Compound; Space group; Method; Result
Ni3CoMo; Cm; r2SCAN; "minimum Co–Ni interatomic distance 2.46 Å; shortest Ni–Ni distance 2.50 Å; minimum Mo–Ni interatomic distance 2.51 Å"
Ni3BaAs3; Pm-3n; r2SCAN; "minimum Ni–As interatomic distance 2.30 Å; minimum Ba–Ni interatomic distance 3.63 Å"
Al3InPt4La2; P-4m2; r2SCAN; "minimum Pt–Al interatomic distance 2.46 Å; minimum Pt–In interatomic distance 2.68 Å; minimum La–Pt interatomic distance 3.33 Å"
GaHfNi2; P63/mmc; r2SCAN; "minimum Ni–Ga interatomic distance 2.43 Å; minimum Ni–Hf interatomic distance 2.68 Å"